Simulation summary

DFT (r2SCAN) gives a Ga atom (with a share of the trapped electrons; neighbours O at 1.85, 1.86 and 1.93 Å; nearest metal In at 2.73 Å; 1.71 Å from the defect) at an O vacancy (charge 0; the missing O was bonded to 2 In and 1 Ga; nearest metals In at 1.4 Å, Ga at 1.7 Å, In at 2.2 Å, Ga at 3.7 Å and Ga at 3.7 Å) in amorphous InGaZnO4 (remark: such values missed their lab check; a learned potential made the glass; the sign means little, as η is near 1) a ⁷¹Ga quadrupole coupling C_Q (eQV_zz/h) of 8.9 MHz and a ηQ of 0.86.